DFT results

transition-state theory on RPBE//r2SCAN+rVV10 predicts that the etch step (*Si)2(*SiH)CH + HCl(g) → (*Si)2CH2 + *SiHCl (HCl breaking the C-Si dimer bond; C in place of the reacting Si atom) on silicon (100) surface in the 2×1 reconstruction with one hydrogen atom at each end of every dimer (computational cell spanning 1.18 nm² in the surface plane) (remark: r2SCAN+rVV10 missed its lab check on barriers) has a log10(r/s⁻¹) for barrier crossing per vacant site from the gas at 1 Torr and 25 °C of -28.0, a log10(r/s⁻¹) for barrier crossing per vacant site from the gas at 1 Torr and 250 °C of -14.6 and a log10(r/s⁻¹) for barrier crossing per vacant site from the gas at 1 Torr and 600 °C of -7.4. DD-RSH-CAM predicts that a sodium-for-gallium substitution (Na_{Ga}) in CuAu-I Ga₀.₅Al₀.₅As (atomically ordered alloy) (remark: may be too deep) has a (-/0) acceptor level above the valence band of 0.37 eV, a (-/0) acceptor level below the conduction band of 1.66 eV, a (2-/-) double acceptor level above the valence band of 0.81 eV and a (2-/-) double acceptor level below the conduction band of 1.23 eV. transition-state theory on HSE06-D3(BJ)//r2SCAN+rVV10 predicts that tricarbonyl(1,3-cyclohexadiene)ruthenium adsorbed on a full inhibitor layer of acetic acid (bound by AcOH + OH* → C2H3O2* + H2O; 0.7 per nm²) on methylated amorphous SiO2 (a model of SiOCH), with 2.8 Si-CH3 and 1.4 OH per nm² (1.45 nm² cell) (remark: not checked against measurements; one patch of a glass that a learned potential made; the slab may have a lower form; with estimated vibrations) has a log10 of the rate constant for non-dissociative desorption in s⁻¹ at 150 °C of 11.5 and a log10 of the rate constant for non-dissociative desorption in s⁻¹ at 250 °C of 12.8. r2SCAN+rVV10 gives one Au atom on free-standing monolayer 1H-MoS2 with one S vacancy in the upper face, at 6% biaxial tension (remark: not checked against measurements; from below, a trap on the path costs more to leave; the highest hop lies on one face, not in the crossing; assumes that the spin changes freely; leaving the opening costs more) a top-to-bottom penetration barrier (E_b) from the as-landed adsorbed state of 2.58 eV and a penetration barrier from below, relative to the landing site of 0.47 eV. r2SCAN with semicore states gives a Ga atom (bonded to 4 O at 1.84 to 1.90 Å) in amorphous In-Ga-Zn-O (In:Ga:Zn = 1:1:4) (no defects, quench #1) (remark: such values missed their lab check; a learned potential made the glass) a C_Q(⁷¹Ga) of 35.4 MHz. RPBE//rev-vdW-DF2 gives adsorbed CoCl₂ on Co(0001) (remark: the same calculation in rev-vdW-DF2 missed its lab check) an E_ad (negative = bound) of -1.99 eV and a formation energy relative to Co(s), HCl(g) and H₂(g) of -1.07 eV. ωB97M-V//ωB97X-D3(BJ) gives gaseous Rh(CO)(CNMe) (name: carbonyl(methyl isocyanide)rhodium) (remark: a ground state's spin is unsure) a cation relaxation energy (E_relaxed − E_neutral geometry) of -0.10 eV. HSE06 on r2SCAN geometries gives an In atom (neighbours O at 2.08, 2.11, 2.17, 2.17, 2.29 and 2.59 Å; nearest metal In at 3.18 Å; 5.01 Å from the defect) at an O vacancy (charge +1; the missing O was bonded to 4 In; nearest metals In at 2.2 Å, In at 2.3 Å, In at 2.5 Å, In at 2.5 Å and Ga at 3.5 Å) in a-InGaZnO₄ (low density, 5.53 g/cc) (remark: a learned potential made the glass; this form is never the stable one in HSE06) a s-channel spin population in the atom's projector augmented-wave sphere of 0.003 electrons, a n_p↑ − n_p↓ within the atomic PAW sphere of 0.002 electrons and a spin-up minus spin-down d occupation in the atom's PAW sphere of 0.001 electrons. r2SCAN meta-GGA gives an Mo atom occupying an Ta site in amorphous Ta₅₀C₂₅N₂₅ (unweighted average over sites) (remark: not checked against measurements; a learned potential made the glass; the electronic state varies in some hops; sites were chosen for an easy hop of the host's atom) an activation barrier for a jump into an adjacent vacant Ta site of 1.17 eV and a vacancy-assisted diffusion activation energy measured from the Ta self-diffusion value (difference of migration barriers, less the binding to the vacancy) of 0.01 eV. r2SCAN meta-GGA gives interstitial hydrogen neighboring interstitial hydrogen (Hᵢ–Hᵢ) in ferroelectric orthorhombic HfO₂ (defect charge 0, C1 point symmetry) a H–H bond length at the defect of 0.743 angstrom and a total spin magnetic moment of 0 Bohr magnetons. HSE06 hybrid DFT predicts that F on O's site in amorphous In-Ga oxide (In:Ga = 1:1) (at an O site originally bonded to Ga at 1.84 Å, In at 2.02 Å, In at 2.21 Å) (remark: a learned potential made the glass; not checked against measurements; one site in one model; in a larger cell the conduction band may take its electrons) has a (-/+) transition level below the conduction band of -0.62 eV. r2SCAN meta-GGA gives an O atom (bonded to 3 In; 3.74 Å from the defect) at an O vacancy holding one H (charge +1; as H on metal; the missing O was bonded to 3 In; nearest metals In at 1.9 Å, In at 2.3 Å, In at 2.4 Å, In at 3.4 Å and In at 4.0 Å) in a-In₂O₃ (remark: not checked against measurements; a learned potential made the glass; without the cell's charged background, about 0.2 eV higher per unit of positive charge; with the core hole its sign may differ) an initial-state chemical shift of the O 1s binding energy from its mean in the defect-free film of -0.41 eV and an initial-state ΔBE(O 1s) vs. the same atom without the defect of -0.01 eV.